formula; system; method; remark; result
F-43m InAs host with mercury incorporated at 3.12% of the indium lattice positions (5.6×10²⁰ cm⁻³); regular array of uncharged dopant atoms, r2SCAN+rVV10-optimized cell of the undoped host, spin-orbit effects omitted; LAK on r²SCAN geometries; the same calculation in HSE06 missed its lab check; "blue shift of the absorption edge 0.252 eV; optical (conductivity) effective mass of holes 0.491 m_0; unscreened free-carrier plasma energy 1.25 eV"
F-43m ZnSe host with phosphorus incorporated at 1.56% of the selenium lattice positions (3.4×10²⁰ cm⁻³); neutral dopants in a periodic supercell, undoped r2SCAN lattice parameters, without SOC; TASK on r²SCAN geometries; the same calculation in HSE06 missed its lab check; "BM shift (undoped host, RBA, same hole density p) 0.172 eV; rigid-band optical mass of the undoped host at the same hole density 0.680 m_0; unscreened plasma energy of the undoped host in the rigid-band approximation at the same hole concentration 0.834 eV"
F-43m CdTe host with phosphorus incorporated at 3.12% of the tellurium lattice positions (4.5×10²⁰ cm⁻³); regular array of uncharged dopant atoms, r2SCAN+rVV10-optimized cell of the undoped host, spin-orbit effects omitted; HSE06 on r²SCAN geometries; this method missed its lab check; "blue shift of the absorption edge 0.212 eV; optical (conductivity) effective mass of holes 0.601 m_0; unscreened free-carrier plasma energy 1.02 eV"
GaAlAs2 (P-4m2) with Si on 3.12% of the Ga sites (3.4×10²⁰ cm⁻³); ordered alloy, periodic array of neutral dopants, at the undoped r2SCAN lattice, no spin-orbit coupling; r2SCAN meta-GGA; "the same calculation in HSE06 missed its lab check; the sampled k-points may miss some valleys"; "optical band gap widening (undoped host, same electron concentration, jellium background) 0.309 eV; optical effective mass m*_opt of the dopant-free host with as many extra electrons and a uniform neutralizing background 0.276 m_0; unscreened ħω_p (undoped host, same electron count, jellium background) 1.31 eV"
MgZnO2 (Pmc2₁) with Ga replacing 3.12% of the Mg atoms, a dopant density of 6.6×10²⁰ cm⁻³; ordered alloy, periodic dopants in charge state q = 0, undoped lattice parameters from r2SCAN, w/o SOC; r2SCAN meta-GGA; the same calculation in HSE06 missed its lab check; "shift of the absorption onset to higher energy on filling the rigid bands of the undoped host with as many electrons 0.760 eV; rigid-band electron optical effective mass of the undoped host at equal carrier density 0.439 m_0; bare plasma frequency ω_p of the pristine host under rigid-band n-type doping to the same carrier density 1.44 eV"
F-43m CdTe host with chlorine incorporated at 6.25% of the tellurium lattice positions (9.0×10²⁰ cm⁻³); regular array of uncharged dopant atoms, r2SCAN+rVV10-optimized cell of the undoped host, spin-orbit effects omitted; HSE06 on r²SCAN geometries; this method missed its lab check; "shift of the absorption onset to higher energy on filling the rigid bands of the undoped host with as many electrons 1.327 eV; rigid-band electron optical effective mass of the undoped host at equal carrier density 0.359 m_0; bare plasma frequency ω_p of the pristine host under rigid-band n-type doping to the same carrier density 1.86 eV"
InSb (F-43m) with Be on 1.56% of the In sites (2.3×10²⁰ cm⁻³); periodic array of neutral dopants, at the undoped r2SCAN+rVV10 lattice, no spin-orbit coupling; r2SCAN meta-GGA; the same calculation in HSE06 missed its lab check; "blue shift of the absorption edge 0.268 eV; optical (conductivity) effective mass of holes 0.370 m_0; unscreened free-carrier plasma energy 0.917 eV"
MgZnO2 (Pmc21) with 6.25% of the Mg sites occupied by Hf (1.3×10²¹ cm⁻³); ordered alloy, periodic dopants in charge state q = 0, undoped lattice parameters from r2SCAN, w/o SOC; r2SCAN meta-GGA; the same calculation in HSE06 missed its lab check; "shift of the absorption onset to higher energy on filling the rigid bands of the undoped host with as many electrons 1.588 eV; rigid-band electron optical effective mass of the undoped host at equal carrier density 0.601 m_0; bare plasma frequency ω_p of the pristine host under rigid-band n-type doping to the same carrier density 2.46 eV"